formula; symmetry; system; method; mean nearest-neighbour distance [Å]; shortest center-to-vertex distance in the S coordination polyhedron [Å]; d_max from S to its first coordination shell [Å]
AgHgSI; Pmma, #51; +2.4% biaxial strain in (001), no Poisson relaxation; r2SCAN meta-GGA; 2.602; 2.404; 2.598